{"formula": "BeZn2SeTe2", "sg": "No. 156", "xc": "LDA", "harmonic mean of the directional hole effective masses [m₀]": 0.221}
{"formula": "Pb4SnS3Se2", "sg": "No. 8", "xc": "vdW-DF-cx", "harmonic mean of the directional hole effective masses [m₀]": 0.205}
{"formula": "Bi2OS2", "sg": "No. 12", "case": "isolated sheet, 1 layer", "xc": "rVV10", "remark": "doubtful", "harmonic mean of the directional hole effective masses [m₀]": 0.982}
{"formula": "BiSb3Se4Cl4", "sg": "No. 8", "xc": "LDA", "harmonic mean of the directional hole effective masses [m₀]": 0.694, "enthalpy of mixing ΔH_mix from the P21/m end members SbSeCl and BiSeCl [meV/atom]": -0.246}
{"formula": "WMoSe2Te2", "sg": "No. 12", "xc": "r2SCAN+D3(BJ)", "harmonic mean of the directional hole effective masses [m₀]": 1.082}
{"formula": "BaCaScTaO6", "sg": "No. 216", "xc": "LDA (VWN)", "harmonic mean of the directional hole effective masses [m₀]": 1.363}
{"formula": "Al2TeSe4", "sg": "I4/m", "xc": "sX-LDA", "harmonic mean of the directional hole effective masses [m₀]": 0.890}
{"formula": "MgHg3SeTe3", "sg": "No. 25", "xc": "r²SCAN", "remark": "doubtful: the gap is so narrow that the bands may be inverted", "harmonic mean of the directional hole effective masses [m₀]": 0.398}
{"formula": "SnGeS2Se2", "sg": "No. 11", "case": "isolated sheet, 1 layer", "xc": "EV93", "harmonic mean of the directional hole effective masses [m₀]": 0.630}
{"formula": "La2PbO5", "sg": "Pbam", "xc": "r²SCAN", "remark": "doubtful", "harmonic mean of the directional hole effective masses [m₀]": 1.843}
{"formula": "ZnVO3", "sg": "P-1", "xc": "MS1", "remark": "doubtful", "harmonic mean of the directional hole effective masses [m₀]": 5.182}
{"formula": "K2Rh2Se3S", "sg": "No. 8", "xc": "r²SCAN", "remark": "doubtful", "harmonic mean of the directional hole effective masses [m₀]": 1.503}
{"formula": "Ba2SnTe3", "sg": "No. 15", "xc": "r2SCAN+SOC", "remark": "doubtful", "harmonic mean of the directional hole effective masses [m₀]": 1.151}
{"formula": "BaSr3Sn2O8", "sg": "No. 38", "xc": "GGA-PBEsol", "remark": "doubtful", "harmonic mean of the directional hole effective masses [m₀]": 1.387}
{"formula": "Hf3TiS5Se3", "sg": "No. 8", "case": "isolated sheet, 2 layers", "xc": "r2SCAN+D3(BJ)", "harmonic mean of the directional hole effective masses [m₀]": 0.237}
{"formula": "WTe2", "sg": "No. 187", "case": "isolated sheet, 1 layer", "xc": "r²SCAN", "harmonic mean of the directional hole effective masses [m₀]": 0.391}
{"formula": "MgMoO4", "sg": "P4/nbm", "xc": "SCAN+rVV10", "harmonic mean of the directional hole effective masses [m₀]": 2.557}
{"formula": "FrLi2P", "sg": "No. 59", "xc": "r²SCAN", "remark": "doubtful", "harmonic mean of the directional hole effective masses [m₀]": 0.550}
{"formula": "Ge2ZnO2Br2", "sg": "No. 2", "xc": "r2SCAN+rVV10", "remark": "doubtful", "harmonic mean of the directional hole effective masses [m₀]": 1.111}
{"formula": "Lu4C3", "sg": "No. 220", "xc": "HSE", "harmonic mean of the directional hole effective masses [m₀]": 0.208, "Voigt–Reuss–Hill shear modulus [GPa]": 47.60, "E_VRH [GPa]": 122.8, "elastic stiffness coefficient c11 [GPa]": 158.7, "elastic stiffness coefficient c12 [GPa]": 67.11, "elastic stiffness coefficient c44 [GPa]": 48.85}
{"formula": "Mg2GeO4", "sg": "No. 227", "xc": "HSE", "harmonic mean of the directional hole effective masses [m₀]": 0.933}
{"formula": "HfTeSe4", "sg": "No. 12", "xc": "r2SCAN+D3(BJ)", "harmonic mean of the directional hole effective masses [m₀]": 0.185}
{"formula": "ScInN2", "sg": "No. 26", "xc": "LDA", "harmonic mean of the directional hole effective masses [m₀]": 1.629}
{"formula": "NaLiO2", "sg": "No. 194", "xc": "GGA-PBEsol", "harmonic mean of the directional hole effective masses [m₀]": 1.411, "Voigt–Reuss–Hill shear modulus [GPa]": 40.59, "E_VRH [GPa]": 100.4, "elastic stiffness coefficient c11 [GPa]": 127.3, "elastic stiffness coefficient c12 [GPa]": 38.29}